Q: What does rev-vdW-DF2 give for a bilayer of SnSSe (Se-Sn-S from the bottom) on HfSe2 in AbC AcB stacking (sites lettered from the bottom, anions in capitals, strained to a common lattice) (remark: not checked against measurements; sensitive to the choice of valence shells)?
A: The van der Waals gap (distance between facing atomic planes) is 3.040 angstrom.

Q: What does rev-vdW-DF2 give for a CdI₂-type ZnCl₂ layer stacked antiparallel on PtS₂ in the AbC AcB configuration (sites lettered from the bottom, anions in capitals, strained to a common lattice) (remark: not checked against measurements)?
A: The van der Waals gap (distance between facing atomic planes) is 3.025 angstrom, the Δφ (electrostatic potential in vacuum, above minus below) is 210.9 mV, the frequency of the shearing vibration between rigid layers is 17.6 cm-1 and the out-of-plane rigid-layer mode frequency is 31.9 cm-1.